Simulation summary

We ran r2SCAN+rVV10 on Mg₂CdTe₃ (Cmc2₁) and found that its ρ is 4.45 g/cm³, its decomposition energy (negative if stable) is 3 meV/atom and its cohesive energy of the solid is 2.93 eV/atom.
When LiMgIn₃₇CrN₄₀ (Pm) is calculated with r2SCAN meta-GGA, the ρ is 6.58 g/cm³ and the cohesive energy of the solid is 3.70 eV/atom.